Calculated properties

1. calcium bismuth tantalum oxide Ca2BiTaO6 (No. 148): r2SCAN shifted to the HSE06 gap + SOC lowest photon energy with direct absorption coefficient α_dir ≥ 1 μm⁻¹ 3.09 eV, calculated absorption edge offset above E_g 0.09 eV, lowest photon energy with direct absorption coefficient α_dir ≥ 10 μm⁻¹ 3.41 eV, α_dir(589 nm) 0.00 per μm, ideal solar cell efficiency for a 0.5 μm thick absorber with direct absorption only 3.8 %
2. La5LiN10OSi4 (No. 1): r2SCAN shifted to the HSE06 gap lowest photon energy with direct absorption coefficient α_dir ≥ 1 μm⁻¹ 3.58 eV, calculated absorption edge offset above E_g 0.17 eV, lowest photon energy with direct absorption coefficient α_dir ≥ 10 μm⁻¹ 4.03 eV, α_dir(589 nm) 0.00 per μm, ideal solar cell efficiency for a 0.5 μm thick absorber with direct absorption only 1.0 %
3. Ca2VF8 (C2/m): r2SCAN+U shifted to the HSE06 gap lowest photon energy with direct absorption coefficient α_dir ≥ 1 μm⁻¹ 5.28 eV, calculated absorption edge offset above E_g 1.62 eV, lowest photon energy with direct absorption coefficient α_dir ≥ 10 μm⁻¹ 6.22 eV, α_dir(589 nm) 0.00 per μm, ideal solar cell efficiency for a 0.5 μm thick absorber with direct absorption only 0.1 %
4. C9H14CdN3NaO10 (No. 2): r2SCAN+rVV10 shifted to the HSE06 gap lowest photon energy with direct absorption coefficient α_dir ≥ 1 μm⁻¹ 6.38 eV, calculated absorption edge offset above E_g 0.10 eV, lowest photon energy with direct absorption coefficient α_dir ≥ 10 μm⁻¹ 6.48 eV, α_dir(589 nm) 0.00 per μm, ideal solar cell efficiency for a 0.5 μm thick absorber with direct absorption only 0.0 %
5. Pb(PF6)2 (P-4m2): r2SCAN+rVV10 shifted to the HSE06 gap lowest photon energy with direct absorption coefficient α_dir ≥ 1 μm⁻¹ 8.26 eV, calculated absorption edge offset above E_g 0.16 eV, lowest photon energy with direct absorption coefficient α_dir ≥ 10 μm⁻¹ 8.26 eV, α_dir(589 nm) 0.00 per μm, ideal solar cell efficiency for a 0.5 μm thick absorber with direct absorption only 0.0 %
6. cesium lanthanum hafnium selenide Cs2La2HfSe6 (No. 12): r2SCAN+rVV10 shifted to the HSE06 gap lowest photon energy with direct absorption coefficient α_dir ≥ 1 μm⁻¹ 3.08 eV, calculated absorption edge offset above E_g 0.43 eV, lowest photon energy with direct absorption coefficient α_dir ≥ 10 μm⁻¹ 3.26 eV, α_dir(589 nm) 0.00 per μm, ideal solar cell efficiency for a 0.5 μm thick absorber with direct absorption only 3.3 %
7. ClF4Ge2 (No. 1): r2SCAN shifted to the HSE06 gap lowest photon energy with direct absorption coefficient α_dir ≥ 1 μm⁻¹ 5.16 eV, calculated absorption edge offset above E_g 0.11 eV, lowest photon energy with direct absorption coefficient α_dir ≥ 10 μm⁻¹ 5.50 eV, α_dir(589 nm) 0.00 per μm, ideal solar cell efficiency for a 0.5 μm thick absorber with direct absorption only 0.0 %
8. monoclinic CaGa2O4: r2SCAN shifted to the HSE06 gap lowest photon energy with direct absorption coefficient α_dir ≥ 1 μm⁻¹ 4.94 eV, calculated absorption edge offset above E_g 0.05 eV, lowest photon energy with direct absorption coefficient α_dir ≥ 10 μm⁻¹ 5.54 eV, α_dir(589 nm) 0.00 per μm, ideal solar cell efficiency for a 0.5 μm thick absorber with direct absorption only 0.0 %
9. C9H19ClN2O2S2Si (No. 7): r2SCAN+rVV10 shifted to the HSE06 gap lowest photon energy with direct absorption coefficient α_dir ≥ 1 μm⁻¹ 4.95 eV, calculated absorption edge offset above E_g 0.13 eV, lowest photon energy with direct absorption coefficient α_dir ≥ 10 μm⁻¹ 5.59 eV, α_dir(589 nm) 0.00 per μm, ideal solar cell efficiency for a 0.5 μm thick absorber with direct absorption only 0.0 %
10. Tl3BiF6 (C2/m): r2SCAN shifted to the HSE06 gap lowest photon energy with direct absorption coefficient α_dir ≥ 1 μm⁻¹ 4.50 eV, calculated absorption edge offset above E_g 0.67 eV, lowest photon energy with direct absorption coefficient α_dir ≥ 10 μm⁻¹ 4.86 eV, α_dir(589 nm) 0.00 per μm, ideal solar cell efficiency for a 0.5 μm thick absorber with direct absorption only 0.0 %
11. Na2O6SnTe (No. 14): r2SCAN shifted to the HSE06 gap lowest photon energy with direct absorption coefficient α_dir ≥ 1 μm⁻¹ 3.71 eV, calculated absorption edge offset above E_g 0.71 eV, lowest photon energy with direct absorption coefficient α_dir ≥ 10 μm⁻¹ 4.03 eV, α_dir(589 nm) 0.00 per μm, ideal solar cell efficiency for a 0.5 μm thick absorber with direct absorption only 0.7 %
12. barium zinc manganese fluoride BaZnMnF7 (No. 14): r2SCAN+U shifted to the HSE06 gap lowest photon energy with direct absorption coefficient α_dir ≥ 1 μm⁻¹ 3.73 eV, calculated absorption edge offset above E_g 0.11 eV, lowest photon energy with direct absorption coefficient α_dir ≥ 10 μm⁻¹ 6.42 eV, α_dir(589 nm) 0.00 per μm, ideal solar cell efficiency for a 0.5 μm thick absorber with direct absorption only 0.5 %
13. N2OSi2 (No. 36): r2SCAN shifted to the HSE06 gap lowest photon energy with direct absorption coefficient α_dir ≥ 1 μm⁻¹ 7.77 eV, calculated absorption edge offset above E_g 1.16 eV, lowest photon energy with direct absorption coefficient α_dir ≥ 10 μm⁻¹ 8.29 eV, α_dir(589 nm) 0.00 per μm, ideal solar cell efficiency for a 0.5 μm thick absorber with direct absorption only 0.0 %
14. francium iron sulfide FrFeS2 (No. 15): r2SCAN+rVV10 shifted to the HSE06 gap lowest photon energy with direct absorption coefficient α_dir ≥ 1 μm⁻¹ 2.83 eV, calculated absorption edge offset above E_g 0.25 eV, lowest photon energy with direct absorption coefficient α_dir ≥ 10 μm⁻¹ 3.08 eV, α_dir(589 nm) 0.00 per μm, ideal solar cell efficiency for a 0.5 μm thick absorber with direct absorption only 5.8 %
15. Al2O7Te2 (No. 15): r2SCAN shifted to the HSE06 gap lowest photon energy with direct absorption coefficient α_dir ≥ 1 μm⁻¹ 4.38 eV, calculated absorption edge offset above E_g 0.15 eV, lowest photon energy with direct absorption coefficient α_dir ≥ 10 μm⁻¹ 5.02 eV, α_dir(589 nm) 0.00 per μm, ideal solar cell efficiency for a 0.5 μm thick absorber with direct absorption only 0.0 %
16. CoV2O6·2H2O (Pnma): r2SCAN+U shifted to the HSE06 gap lowest photon energy with direct absorption coefficient α_dir ≥ 1 μm⁻¹ 3.29 eV, calculated absorption edge offset above E_g 0.05 eV, lowest photon energy with direct absorption coefficient α_dir ≥ 10 μm⁻¹ 3.94 eV, α_dir(589 nm) 0.00 per μm, ideal solar cell efficiency for a 0.5 μm thick absorber with direct absorption only 2.4 %